Computed values

formula	space group	system	observed	functional	result
cubic Sr3GeO5	P-43m	-	-	DFT (PBEsol)	minimum optical phonon frequency ω_min at the Γ point (imaginary modes negative) 95.36 cm⁻¹; average lattice thermal conductivity at room temperature 3.186 W/m-K; mean κ_lat of the monoisotopic crystal at room temperature 3.192 W/m-K
orthorhombic zirconium niobium carbide ZrNb2C2	Immm	-	-	DFT (r2SCAN)	minimum optical phonon frequency ω_min at the Γ point (imaginary modes negative) 166.0 cm⁻¹
orthorhombic Al2Sn2Se3S	Fmm2	-	-	DFT (LDA)	minimum optical phonon frequency ω_min at the Γ point (imaginary modes negative) 54.85 cm⁻¹
cubic hafnium palladium germanide HfPdGe	F-43m	-	-	AM05	minimum optical phonon frequency ω_min at the Γ point (imaginary modes negative) 172.0 cm⁻¹; mean clamped-ion dielectric constant 18.38; n∞ (orientational average) 4.287; refractive index difference ne − no 0.000
tetragonal intermetallic GdSnAl3	I4mm	-	-	SevenNet-l3i5 (machine-learned potential)	minimum optical phonon frequency ω_min at the Γ point (imaginary modes negative) -34.94 cm⁻¹
hexagonal lithium boride LiB	P6_3/mmc	on the lattice of IrB	-	DFT (r2SCAN)	minimum optical phonon frequency ω_min at the Γ point (imaginary modes negative) -483.9 cm⁻¹
rhombohedral calcium bismuth hafnium oxide CaBi2HfO6	R3	-1.2% biaxial strain in the (0001) plane	-	DFT (r2SCAN)	minimum optical phonon frequency ω_min at the Γ point (imaginary modes negative) 71.62 cm⁻¹
tetragonal intermetallic RhPd3Zn4	P4/mmm	-	-	DFT (r2SCAN)	minimum optical phonon frequency ω_min at the Γ point (imaginary modes negative) 83.84 cm⁻¹
monoclinic Ag2CO3	P2_1/m	+0.75% biaxial strain in the (010) plane	-	DFT (r2SCAN)	minimum optical phonon frequency ω_min at the Γ point (imaginary modes negative) 14.93 cm⁻¹
FeCo2Ga	Fm-3m	+1.6% biaxial strain in the (001) plane	-	DFT (r2SCAN)	minimum optical phonon frequency ω_min at the Γ point (imaginary modes negative) 213.9 cm⁻¹
hexagonal intermetallic CrRh2	P6_3/mmc	-1% biaxial strain in the (11-20) plane	-	DFT (PBEsol)	minimum optical phonon frequency ω_min at the Γ point (imaginary modes negative) 67.19 cm⁻¹
tetragonal lanthanum ruthenium boride LaRu2B2	I4/mmm	-	-	DFT (PBEsol)	minimum optical phonon frequency ω_min at the Γ point (imaginary modes negative) 46.65 cm⁻¹
monoclinic TaSn3S5Se3	Pm	on the lattice of VSn3S5Se3	-	rVV10	minimum optical phonon frequency ω_min at the Γ point (imaginary modes negative) 38.28 cm⁻¹
wurtzite CdS	-	-1.5% uniaxial strain along [1-100]	unstrained CdS (P63mc): thermal conductivity = 0.2 W/(cm K) (300 K); unstrained CdS (greenockite, P63mc): thermal conductivity = 14 W/(m K) (in the basal plane), thermal conductivity = 16 W/(m K) (along c)	DFT (PBEsol)	minimum optical phonon frequency ω_min at the Γ point (imaginary modes negative) 41.25 cm⁻¹; average lattice thermal conductivity at room temperature 13.20 W/m-K; in-plane (⊥ c) lattice thermal conductivity at room temperature 12.96 W/m-K; c-axis κ_lat at room temperature 13.69 W/m-K; mean κ_lat of the monoisotopic crystal at room temperature 13.89 W/m-K
purple gold (AuAl2)	-	-1.5% biaxial strain in the (111) plane	-	HSEsol+SOC	minimum optical phonon frequency ω_min at the Γ point (imaginary modes negative) 240.5 cm⁻¹
tetragonal Rb2Mg2SbBi	P4mm	-	-	DFT (PBEsol)	minimum optical phonon frequency ω_min at the Γ point (imaginary modes negative) 57.39 cm⁻¹